Task: estimate the optB86b-vdW on r²SCAN geometries result for vacancy-assisted Ga migration in niobium carbide (space group #225) (substitutional on the Nb site, paired with V_Nb) (remark: not checked against measurements).
Answer: solute-vacancy binding energy (positive if they attract) -0.01 eV